{"formula": "PtCoSi", "sg": "P3m1", "xc": "DFT (PBE)", "V/N [A^3/atom]": 13.4}
{"formula": "InGaTe₂", "sg": "#187", "xc": "MACE-MPA-0+D3(BJ) (machine-learned potential)", "V/N [A^3/atom]": 32.3}